With DFT-r2SCAN, we obtain for VRhSb (space group F-43m) (under 7.5 GPa) a net magnetization of 0.33 μB/atom.

Calculations on AgInCl4 (space group I-4) (under 3 GPa) with DFT-PBEsol yield a calculated minimum direct band gap of 2.117 eV.

Calculations on Sr2CuGe (space group R3m) with DFT-r2SCAN yield a formation energy from the elements of -0.42 eV atom⁻¹.

With DFT-HSE06, we obtain for Cu2GaBTe3Se (space group P1) an average distance from Te to the nearest atom of 2.290 Å.

With DFT-r2SCAN, we obtain for Fr2Ga2P2O (space group C2/m) (at the lattice parameters of Fr2Ga2As2O) a wavenumber of the lowest-lying optical phonon at the Brillouin zone centre (negative if imaginary) of 35.55 cm^-1.

With WC, we obtain for LiSr2AsO (space group P4/mmm) a wavenumber of the lowest-lying optical phonon at the Brillouin zone centre (negative if imaginary) of 77.02 cm^-1.

Calculations on CsVS2 (space group C2/c) (at the lattice parameters of CsVSe2) with DFT-PBEsol yield an average DOS within approximately ±0.2 eV of the Fermi level of 0.605 states/eV per atom, a spin polarization around the Fermi energy of -57.91 % and a maximum spin magnetic moment on a single atom of 0.389 μ_B.

Calculations on La2Ru4ZnGe3 (space group P-4m2) with DFT-PBEsol yield an average DOS within approximately ±0.2 eV of the Fermi level of 0.507 states/eV per atom.